Computed values

monoclinic CuSbS3 (space group P21/c, no. 14) by an independent-particle absorption spectrum (r2SCAN+rVV10, shifted to HSE06's gap) => theoretical maximum solar cell efficiency for a film 30 nm thick 12.4 %, theoretical energy of the absorption threshold above the fundamental gap 0.15 eV, birefringence at a wavelength of 589 nm 0.836, n at 589 nm 3.98
trigonal ReCrSrO6 (space group P312, no. 149) by DFT (r2SCAN) => bulk modulus K 103 GPa
monoclinic Sr2MnO6H6 (space group P21/c, no. 14) by r2SCAN+U => modulus of elasticity in shear 28 GPa, Young's modulus E 73 GPa
orthorhombic Y2Ge5 (space group Pmmn, no. 59) by DFT (r2SCAN) => bulk modulus K 80 GPa
hexagonal PtMn3 (space group P63/mmc, no. 194) by r2SCAN, from the optical spectrum => plasma frequency of the conduction electrons 3.63 eV
MgHgIn (space group P-62m) by DFT (r2SCAN) => V/N 23 Å3/atom
orthorhombic Fe10V2Tb (space group Immm, no. 71) by r2SCAN+DMFT at 600 K with a fixed double counting, paramagnetic, with an assumed rate for phonons => dc resistivity ρ at T = 600 K (DMFT) 93 μΩ cm
cubic Zn3Sc3O (space group Fd-3m, no. 227) by DFT (r2SCAN) => mass density 5.40 g/cc, E_hull (compound itself excluded from the hull) -8 meV/atom, cohesive energy per atom 4.00 eV/atom, D(EF) 0.51 per eV per atom
Er3AlC3 (space group Pmma) by r2SCAN+rVV10 => heat of formation -0.6 eV/atom
monoclinic Ga2SrAs2 (space group P21/c, no. 14) by HSE06 with spin-orbit coupling => theoretical energy band gap 1.5 eV
Hf2ZnN (space group Cmcm) by DFT (r2SCAN) => mass density 12.11 g/cc, E_hull (compound itself excluded from the hull) 41 meV/atom, cohesive energy per atom 5.84 eV/atom, D(EF) 0.39 per eV per atom
Cd2ZnTe2S (space group Cmc21) by r2SCAN+rVV10 => heat of formation -0.6 eV/atom
monoclinic HgMg2Se3 (space group Cc, no. 9) by G0W0 with spin-orbit coupling => theoretical energy band gap 2.6 eV
orthorhombic PdMg4Y(2 0 1) surface (space group Pmma, no. 51) by DFT (r2SCAN) => specific surface energy 1.0 J m-2
monoclinic ZnAg2SiO4 (space group Pc, no. 7) by a photodiode's simulation (drift-diffusion, with HSE06's gap and AMSET on r2SCAN's bands) => photodiode f_3dB 0.42 GHz, η × f_3dB 0.029 GHz, saturation current density J_sat 91.7 A/cm²
MoO3-II (space group P21/m) by Boltzmann equation in r2SCAN+D4 => fraction of the phonon thermal conductivity carried by interband tunneling at room temperature (r2SCAN BTE) 3.10 %, directionally averaged lattice thermal conductivity κL at room temperature from the r2SCAN phonon BTE 8.13 W/(m K), mean fractional phonon linewidth ⟨Γ/ω⟩ at room temperature from vdW-corrected r²SCAN 2.1 %, smallest eigenvalue of the κL tensor at room temperature (r2SCAN-BTE) 2.23 W/(m K), lattice thermal conductivity anisotropy κ_max/κ_min at room temperature (dispersion-corrected r2SCAN) 5.73